Compound	Symmetry	Theory	Remark	E_mix (ref. In2S3 and Al2S3, both I41md) [meV/atom]
ordered Al0.5In1.5S3	Cm	WC	doubtful: it includes the strain energy of another functional's geometry	-2.667